monoclinic gallium oxide, C_O–Si_Ga pair, charge 0, spin 1/2, on the Ga site with 4 O at a mean 1.84 Å and the O site with 3 Ga at a mean 1.87 Å, about C1 symmetry, nucleus: Ga with 3 O at 1.86 to 1.91 Å and 1 C at 1.89 Å, 1.89 Å from the atom with the most spin
functional: HSE06
remark: the isotropic part lacks core polarization
isotropic ⁶⁹Ga hyperfine coupling a: -178 MHz
axial ⁶⁹Ga hyperfine coupling b (A∥ = a + 2b): 5.60 MHz